crystal & symmetry & system & method & remark & result \\
\hline
ordered Ge0.5Si0.5S2 & #82 & positive charge carriers (holes) & HSE06+SOC & - & 300 K Seebeck coefficient when doped to 1e+18 carriers per cubic centimeter 672 uV/K; 300 K Seebeck coefficient when doped to 1e+19 carriers per cubic centimeter 475 uV/K; 300 K Seebeck coefficient when doped to 1e+20 carriers per cubic centimeter 285 uV/K; 300 K Seebeck coefficient when doped to 1e+21 carriers per cubic centimeter 136 uV/K \\
Li2MgSi & #215 & CB electrons & HSE06+SOC & - & 300 K Seebeck coefficient when doped to 1e+18 carriers per cubic centimeter -506 uV/K; 300 K Seebeck coefficient when doped to 1e+19 carriers per cubic centimeter -309 uV/K; 300 K Seebeck coefficient when doped to 1e+20 carriers per cubic centimeter -127 uV/K; 300 K Seebeck coefficient when doped to 1e+21 carriers per cubic centimeter -30 uV/K \\
erniggliite (As2S6SnTl2) & - & CB electrons & r²SCAN+SOC & - & 300 K Seebeck coefficient when doped to 1e+18 carriers per cubic centimeter -370 uV/K; 300 K Seebeck coefficient when doped to 1e+19 carriers per cubic centimeter -184 uV/K; 300 K Seebeck coefficient when doped to 1e+20 carriers per cubic centimeter -55 uV/K; 300 K Seebeck coefficient when doped to 1e+21 carriers per cubic centimeter -28 uV/K \\
ordered W0.5Mo0.5Se2 & #187 & positive charge carriers (holes) & HSE06+SOC & - & 300 K Seebeck coefficient when doped to 1e+18 carriers per cubic centimeter 490 uV/K; 300 K Seebeck coefficient when doped to 1e+19 carriers per cubic centimeter 295 uV/K; 300 K Seebeck coefficient when doped to 1e+20 carriers per cubic centimeter 122 uV/K; 300 K Seebeck coefficient when doped to 1e+21 carriers per cubic centimeter 27 uV/K \\
ordered Mg0.5Zn0.5S & #8 & positive charge carriers (holes) & HSE06+SOC & - & 300 K Seebeck coefficient when doped to 1e+18 carriers per cubic centimeter 613 uV/K; 300 K Seebeck coefficient when doped to 1e+19 carriers per cubic centimeter 417 uV/K; 300 K Seebeck coefficient when doped to 1e+20 carriers per cubic centimeter 231 uV/K; 300 K Seebeck coefficient when doped to 1e+21 carriers per cubic centimeter 91 uV/K \\
RbSr4(BO3)3 & Ama2 & electrons & r²SCAN+SOC & - & 300 K Seebeck coefficient when doped to 1e+18 carriers per cubic centimeter -400 uV/K; 300 K Seebeck coefficient when doped to 1e+19 carriers per cubic centimeter -210 uV/K; 300 K Seebeck coefficient when doped to 1e+20 carriers per cubic centimeter -66 uV/K \\
CaSn4Te5 & #139 & positive charge carriers (holes) & HSE06+SOC & - & 300 K Seebeck coefficient when doped to 1e+18 carriers per cubic centimeter 286 uV/K; 300 K Seebeck coefficient when doped to 1e+19 carriers per cubic centimeter 126 uV/K; 300 K Seebeck coefficient when doped to 1e+20 carriers per cubic centimeter 68 uV/K \\
HfNb3O6 & #148 & CB electrons & HSE06+SOC & - & 300 K Seebeck coefficient when doped to 1e+18 carriers per cubic centimeter -730 uV/K; 300 K Seebeck coefficient when doped to 1e+19 carriers per cubic centimeter -531 uV/K; 300 K Seebeck coefficient when doped to 1e+20 carriers per cubic centimeter -333 uV/K; 300 K Seebeck coefficient when doped to 1e+21 carriers per cubic centimeter -136 uV/K \\
ordered Mg0.25Hg0.75Te & #215 & CB electrons & r²SCAN+SOC & The undoped crystal's own electrons and holes change the coefficient by 10 μV/K or more up to 10¹⁸ per cm³ at 600 K and up to 10¹⁸ at 900 K, and the second set's often at heavier doping and lower temperature too. Those values hang on the gap, and on giving electrons and holes the same relaxation time. r2SCAN usually makes a gap too narrow. HSE06 gives these bands a gap of 0.48 eV & 300 K Seebeck coefficient when doped to 1e+18 carriers per cubic centimeter -99 uV/K; 300 K Seebeck coefficient when doped to 1e+19 carriers per cubic centimeter -42 uV/K \\
B9MgN & #166 & positive charge carriers (holes) & r²SCAN+SOC & - & 300 K Seebeck coefficient when doped to 1e+18 carriers per cubic centimeter 586 uV/K; 300 K Seebeck coefficient when doped to 1e+19 carriers per cubic centimeter 389 uV/K; 300 K Seebeck coefficient when doped to 1e+20 carriers per cubic centimeter 200 uV/K; 300 K Seebeck coefficient when doped to 1e+21 carriers per cubic centimeter 60 uV/K \\
anti-Ruddlesden–Popper Ba4As2O & I4/mmm & electrons & HSE06+SOC & - & 300 K Seebeck coefficient when doped to 1e+18 carriers per cubic centimeter -347 uV/K; 300 K Seebeck coefficient when doped to 1e+19 carriers per cubic centimeter -163 uV/K; 300 K Seebeck coefficient when doped to 1e+20 carriers per cubic centimeter -47 uV/K \\
DySe2Tl & #166 & positive charge carriers (holes) & r²SCAN+SOC & - & 300 K Seebeck coefficient when doped to 1e+18 carriers per cubic centimeter 336 uV/K; 300 K Seebeck coefficient when doped to 1e+19 carriers per cubic centimeter 154 uV/K; 300 K Seebeck coefficient when doped to 1e+20 carriers per cubic centimeter 45 uV/K \\